DFT results

compound; system; theory; remark; result
CCC(C)O(a) → CCO(a) + C2(a) on the molybdenum (321) surface; -; rev-vdW-DF2; this method missed its lab check; barrier height from the adsorbed reactant to the transition state 0.25 eV
the reaction CH2NH* → CH2* + NH* on Al/Co-terminated CoAl(110); -; r²SCAN+rVV10//rev-vdW-DF2; "the same calculation in rev-vdW-DF2 missed its lab check; the slab's lower magnetic state isn't used"; "barrier height from the adsorbed reactant to the transition state 1.15 eV; transition-state energy referenced to the vapor-phase reactant -1.22 eV"
surface reaction CH₂CNCH_ads → CH₂CNC_ads + H_ads on single-crystal Ir(111); -; RPBE//rev-vdW-DF2; -; barrier height from the adsorbed reactant to the transition state 0.80 eV
the reaction CH3CH2CH2* → CH3CHCH2* + H* on Si-terminated hexagonal MoSi2(10-11); -; optB88-vdW//rev-vdW-DF2; "the same calculation in rev-vdW-DF2 missed its lab check; the surface itself rearranges; the barrier may be too low, as DFT didn't follow the whole path"; barrier height from the adsorbed reactant to the transition state 1.33 eV
BHN(C(CH₃)(NCH₃))(CH₃)* → Me-amd* + BH* on the Rh(111) surface; Me-amd: N,N'-dimethylacetamidinate; rev-vdW-DF2; "this method missed its lab check; only an estimate, as no saddle converged"; barrier height from the adsorbed reactant to the transition state 0.79 eV
dissociation of adsorbed Ir(C₂H₄) into adsorbed Ir and C₂H₄ on the Si-terminated (011) surface of IrSi (lattice parameters b < a < c); -; RPBE//rev-vdW-DF2; -; barrier height from the adsorbed reactant to the transition state 1.33 eV
reaction Al(N(CH3)2)3Cl* → Al(N(CH3)2)2Cl* + N(CH3)2* on Al-terminated γ-TiAl(110); -; r²SCAN+rVV10//rev-vdW-DF2; "the same calculation in rev-vdW-DF2 missed its lab check; the slab's lower magnetic state isn't used"; barrier height from the adsorbed reactant to the transition state 0.63 eV
surface reaction CHCHO_ads → C₂H₂_ads + O_ads on single-crystal Ru(10-15); -; RPBE//rev-vdW-DF2; -; barrier height from the adsorbed reactant to the transition state 0.63 eV
surface reaction CH₃C(N)CH₂O_ads → CH₃C(N)CHO_ads + H_ads on single-crystal Cu(111); -; optB88-vdW//rev-vdW-DF2; the same calculation in rev-vdW-DF2 missed its lab check; barrier height from the adsorbed reactant to the transition state 1.01 eV
reaction H2* → 2 H* on Si-terminated C54-TiSi2(111) precovered with 8.8 Si per nm²; A = 1.36 nm²; rev-vdW-DF2; "this method missed its lab check on clean surfaces' barriers; DFT didn't follow the whole path"; "barrier height from the adsorbed reactant to the transition state 0.82 eV; transition-state energy relative to the separately adsorbed products 1.19 eV; transition-state energy referenced to the vapor-phase reactant 0.76 eV"
the reaction AlH(CH3)2F* → AlH(CH3)2* + F* on Al-terminated RuAl(100); -; optB88-vdW//rev-vdW-DF2; the same calculation in rev-vdW-DF2 missed its lab check; barrier height from the adsorbed reactant to the transition state 0.49 eV
the reaction Mo((CH3)3CN)N* → Mo((CH3)3CN)* + N* on Mo/N-terminated β-Mo2N(001); -; optB88-vdW//rev-vdW-DF2; "the same calculation in rev-vdW-DF2 missed its lab check; the program warned about an electronic state"; barrier height from the adsorbed reactant to the transition state 1.06 eV
surface decomposition of SiBrI₃* to SiBrI₂* + I* on the Si termination of tetragonal-phase WSi₂(112); -; rev-vdW-DF2; "this method missed its lab check; an adsorbate has partly split"; barrier height from the adsorbed reactant to the transition state 0.04 eV
elementary step CH₃N* → CH₂N* + H* on the Ni-terminated (100) surface of δ-Ni₂Si (axes b < a < c); -; RPBE//rev-vdW-DF2; -; barrier height from the adsorbed reactant to the transition state 0.83 eV
CH₂* → CH* + H* on Al/Ni-terminated NiAl(110); -; RPBE//rev-vdW-DF2; -; barrier height from the adsorbed reactant to the transition state 0.30 eV
reaction Al(CH3CH(CH2)CH3)(Me-amd)* → Al(CH3CH(CH2)CH3)* + Me-amd* on Al-terminated θ-CuAl2(001); Me-amd: N,N'-dimethylacetamidinate; RPBE//rev-vdW-DF2; "the saddle has no imaginary mode on a rigid slab; DFT didn't follow the whole path"; barrier height from the adsorbed reactant to the transition state 0.74 eV